r2SCAN+rVV10//rev-vdW-DF2 predicts that the elementary step CHCH<sub>2</sub>CH<sub>2</sub>C* + * → CCH<sub>2</sub>CH<sub>2</sub>C* + H* on Ru(0001) (remark: not checked against measurements) has a reaction energy for separately adsorbed reactants and products of -0.48 eV. rev-vdW-DF2 predicts that the reaction Rh(CH2CHCH)* → Rh* + CH2CHCH* on Al/Rh-terminated RhAl(110) (remark: this method puts whole depositions too far uphill) has a reaction energy for separately adsorbed reactants and products of 0.70 eV. rev-vdW-DF2//r2SCAN+rVV10 predicts that the reaction SiH2(g) → SiH2* (addition to dangling bonds; the Si atom bridges the two sites) at the two atoms of one dimer (bare Si and bare Si) on bare silicon (001) wafer surface, 2×1 reconstructed (2.36 nm² supercell) (remark: not checked against measurements; a structure isn't fully relaxed) has an energy of reaction, from isolated reactants to product of -3.29 eV. r2SCAN+rVV10//rev-vdW-DF2 gives the decomposition of *O<sub>2</sub> to 2 *O over IrSi(011) with Si termination (axis convention b < a < c) (remark: not checked against measurements) a reaction energy for separately adsorbed reactants and products of -2.51 eV. rev-vdW-DF2//r2SCAN+rVV10 gives the reaction MoO2Cl* + H2 → MoHO2* + HCl on amorphous HfO<sub>2</sub> with 6.7 OH nm⁻² after the reaction O-H* + MoO<sub>2</sub>Cl<sub>2</sub> → O-MoO<sub>2</sub>Cl* + HCl (surface cell area 1.19 nm²) (remark: not checked against measurements; one patch of a glass that a learned potential made; the gaseous product is hardly bound there) a reaction energy to the adsorbed products, relative to the separated reactants of 1.25 eV. optB88-vdW//rev-vdW-DF2 predicts that the reaction step from Al(CH<sub>3</sub>)<sub>3</sub>Cl* and WCl<sub>4</sub>* to Al(CH<sub>3</sub>)<sub>2</sub>Cl* and W(CH<sub>3</sub>)Cl<sub>4</sub>* on the W(110) facet (remark: this method puts whole depositions too far uphill; a bond is so stretched that an adsorbate may be little more than its pieces) has a reaction energy for separately adsorbed reactants and products of 0.22 eV. optB88-vdW//r2SCAN+rVV10 gives the reaction N-H* + HfCl4 → N-HfCl3* + HCl at a full inhibitor layer of butylamine (bound by BuNH2 → C4H11N*; 1.7 per nm²), less one molecule per cell, on amorphous Si<sub>3</sub>N<sub>4</sub> with surface densities of 4.3 NH<sub>2</sub> and 4.3 NH per nm² (surface cell area 1.16 nm²) (remark: not checked against measurements; its edge-sharing tetrahedra may be unusually reactive; one patch of a glass that a learned potential made; the slab has a lower form) an overall reaction energy, separated reactants to separated products of -0.92 eV. HSE06-D3(BJ)//r2SCAN+rVV10 gives the reaction O-AlMe(OiPr)* → O-AlHMe* + Me2C=O (β-hydride elimination; following O-H* + AlMe2(OiPr) → O-AlMe(OiPr)* + CH4; the grafted Al is bonded to one O and one OH of the surface) on hydroxylated alpha-Al<sub>2</sub>O<sub>3</sub> (0001) surface with 15.3 bridging OH groups per square nanometre (1.37 nm² supercell) (remark: not checked against measurements) an energy of reaction to the separated products of 2.54 eV, a ΔE<sub>r</sub> to the adsorbed product state, prior to desorption of 1.88 eV and a desorption energy E<sub>des</sub> (gaseous product) of 0.66 eV. optB88-vdW//rev-vdW-DF2 predicts that SiH<sub>2</sub>I_ads → SiH<sub>2</sub>_ads + I_ads on silicon-terminated NbSi<sub>2</sub>(10-12) (remark: not checked against measurements; a bond is so stretched that an adsorbate may be little more than its pieces) has a reaction energy for separately adsorbed reactants and products of -0.49 eV. optB88-vdW//rev-vdW-DF2 predicts that the reaction AlH2(acac)* → AlH(acac)* + H* on Al-terminated RuAl(100) (acac: acetylacetonate) (remark: this method puts whole depositions too far uphill) has a reaction energy for separately adsorbed reactants and products of 0.19 eV. optB88-vdW//rev-vdW-DF2 predicts that the reaction CO2* → CO* + O* on Ni/Si-terminated NiSi(010) (axes b < a < c) (remark: not checked against measurements) has a reaction energy for separately adsorbed reactants and products of -0.74 eV. rev-vdW-DF2 on r2SCAN+rVV10 geometries predicts that the reaction B-O + HCl → B-Cl + H-O of one molecule with one B-O bond in borophosphosilicate glass with three B and two P to 14 Si (modelled as Si28B6P4O75) (lowest found in a search over such bonds) (remark: the same calculation in r2SCAN+rVV10 missed its lab check on reaction energies; the glass is a bond-switching model; the attacked bond doesn't fully break) has a Δ<sub>r</sub>E relative to the infinitely separated molecule and glass, negative if exoergic of -0.42 eV. optB88-vdW//r2SCAN+rVV10 predicts that the reaction MoH(C5H5)2* + H2 → MoH2(C5H5)* + CpH on amorphous SiO2 with 4.1 OH per nm², carrying the product of O-H* + MoCp2H2 → O-MoH(C5H5)2* + H2 (surface cell area 1.45 nm²) (remark: not checked against measurements; one patch of a glass that a learned potential made; the precursor's own reaction is doubtful; the slab has a lower form) has an overall reaction energy, separated reactants to separated products of 2.08 eV. ωB97M-V//r2SCAN+rVV10 predicts that the reaction AlMe2* → AlMe* + Me* (further dissociation; following AlMe3 → AlMe2* + Me*; the grafted Al is bonded to two O of the surface) on bare amorphous InGaZnO4 (1.16 nm² supercell) (remark: not checked against measurements; one patch of a glass that a learned potential made) has an E<sub>rxn</sub> of -0.56 eV. optB88-vdW//r2SCAN+rVV10 gives the reaction [C8H17S]* + Ru(EtCp)2 → EtCp* + [C8H17S]Ru(EtCp) (Ru(EtCp)2 = bis(ethylcyclopentadienyl)ruthenium) at a full inhibitor layer of 1-octanethiol (bound by OctSH → C8H17S* + ½ H2; 6.1 per nm²), less one molecule per cell, on clean Cu(111) (surface cell area 1.48 nm²) (remark: not checked against measurements) an overall reaction energy, separated reactants to separated products of 3.53 eV. rev-vdW-DF2 predicts that the step Ni(CH<sub>2</sub>CHCH<sub>2</sub>)<sub>2</sub>* + H* → Ni(CH<sub>2</sub>CHCH<sub>2</sub>)* + CH<sub>3</sub>CHCH<sub>2</sub>* on the Ni-terminated δ-Ni<sub>2</sub>Si(100) surface (axis setting b < a < c) (remark: this method puts whole depositions too far uphill) has a reaction energy for separately adsorbed reactants and products of -0.74 eV. RPBE//rev-vdW-DF2 predicts that the reaction Ni(CH3C(CH2)CH3)Cl* → NiCl* + CH3C(CH2)CH3* on Al/Ni-terminated NiAl(110) (remark: this method puts whole depositions too far uphill) has a reaction energy for separately adsorbed reactants and products of 0.68 eV. rev-vdW-DF2 predicts that the reaction Ti(CH3)Cp2* → TiCp2* + CH3* on Si-terminated C54-TiSi2(111) (remark: this method puts whole depositions too far uphill) has a reaction energy for separately adsorbed reactants and products of -0.18 eV. ωB97M-V//r2SCAN+rVV10 predicts that the reaction BH2* → BH* + H* (decomposition of an adsorbed fragment; the group's H moves to a surface C atom that is two bonds from its site) at two neighbouring top atoms (C-BH2 and bare C) on otherwise H-covered 4H-SiC(000-1) (0.98 nm² cell) (remark: not checked against measurements) has an E<sub>rxn</sub> of -0.02 eV. rev-vdW-DF2 gives the reaction SiClI3* → SiClI2* + I* on Si-terminated hexagonal MoSi2(10-11) (remark: not checked against measurements; the surface itself rearranges) a reaction energy for separately adsorbed reactants and products of -1.45 eV. r2SCAN+rVV10//rev-vdW-DF2 predicts that the reaction CCHCHCHCHCC* → CCHCHCCHCC* + H* on Mo(110) (remark: not checked against measurements) has a reaction energy for separately adsorbed reactants and products of -0.36 eV. rev-vdW-DF2 gives the reaction Rh(EtCp)(cod)* → Rh(cod)* + (EtCp)* on Rh(111) (cod: 1,5-cyclooctadiene) (remark: this method puts whole depositions too far uphill) a reaction energy for separately adsorbed reactants and products of -2.12 eV. RPBE//rev-vdW-DF2 predicts that the elementary step CH<sub>3</sub>C(N)NH<sub>2</sub>* + * → CH<sub>3</sub>C(N)NH* + H* on Co(0001) (remark: not checked against measurements) has a reaction energy for separately adsorbed reactants and products of 0.21 eV. RPBE//rev-vdW-DF2 gives the reaction NH3* + F* → NH2* + HF* on Ir(111) (remark: not checked against measurements) a reaction energy for separately adsorbed reactants and products of 0.29 eV. HSE06-D3(BJ)//r2SCAN+rVV10 gives the reaction O-H* + MoO2Cl2 → O-MoO2Cl* + HCl at a full inhibitor layer of bis(dimethylamino)dimethylsilane (bound by SiMe2(NMe2)2 + H* → SiC4H12N* + C2H7N; 2.3 per nm²), less one molecule per cell, on hydroxylated m-ZrO<sub>2</sub>(-111) slab carrying 4.5 bridging OH per nm² (surface cell area 1.33 nm²) (remark: not checked against measurements) a reaction energy to the adsorbed products, relative to the separated reactants of -2.70 eV and an overall reaction energy, separated reactants to separated products of -2.27 eV. RPBE//rev-vdW-DF2 predicts that the elementary step NH<sub>3</sub>(ads) + F(ads) → NH<sub>2</sub>(ads) + HF(ads) on the Si-terminated (10-12) surface of TaSi<sub>2</sub> (remark: not checked against measurements) has a reaction energy for separately adsorbed reactants and products of 0.67 eV. r2SCAN+rVV10//rev-vdW-DF2 gives the reaction SiH2N(CH3)2* → SiHN(CH3)2* + H* on Si-terminated tetragonal WSi2(112) (remark: not checked against measurements; the surface itself rearranges) a reaction energy for separately adsorbed reactants and products of -0.24 eV. r2SCAN+rVV10//rev-vdW-DF2 predicts that the reaction chain-C6* → CCCCC* + C* on Co/Si-terminated CoSi(100) (chain-C6: a chain of bare carbon atoms) (remark: not checked against measurements; the surface itself rearranges; the slab's lower magnetic state isn't used) has a reaction energy for separately adsorbed reactants and products of 0.91 eV. HSE06-D3(BJ)//r2SCAN+rVV10 gives the etch step (*Cl)2(*O)(*OH)TiCl2 → the surface without it + TiCl4(g) (TiCl4 leaving; once the site has reacted with 4 HCl) on clean (101) surface of anatase TiO<sub>2</sub> (1.16 nm² supercell) (remark: not checked against measurements) an E<sub>rxn</sub> to the isolated products of 2.11 eV, a reaction energy with the products still adsorbed of 1.25 eV and a desorption energy of the product molecule of 0.85 eV. r2SCAN+rVV10//rev-vdW-DF2 predicts that N–Si bond scission of SiN* to N* + Si* over the Al termination of Al<sub>3</sub>Ta(110) (remark: not checked against measurements) has a reaction energy for separately adsorbed reactants and products of 0.91 eV. PBE0-D3(BJ) on r2SCAN+rVV10 geometries gives the reaction Si-O + NH3 → Si-NH2 + H-O of one molecule with one Si-O bond in FSG (SiOF) with 7 at.% F (modeled as Si<sub>36</sub>F<sub>8</sub>O<sub>68</sub>) (average of 3 typical bonds) (remark: the same calculation in r2SCAN+rVV10 missed its lab check on reaction energies; the glass is a bond-switching model) a Δ<sub>r</sub>E relative to the infinitely separated molecule and glass, negative if exoergic of 0.79 eV. PBE0-D3(BJ) on r2SCAN+rVV10 geometries predicts that the reaction Al-N + HF → Al-F + H-N of one molecule with one Al-N bond in AlN in the amorphous state (one typical reaction site, bond length 1.86 Å, first shell of the attacked Al: 4 N, of the leaving N: 4 Al at 84°, 112° and 136° to the bond) (remark: the same calculation in r2SCAN+rVV10 missed its lab check on reaction energies; a learned potential made the glass; other bonds change too; the search is unsure in glasses with a metal; the molecule falls apart with no barrier; the attacked bond doesn't fully break) has a Δ<sub>r</sub>E relative to the infinitely separated molecule and glass, negative if exoergic of 0.00 eV.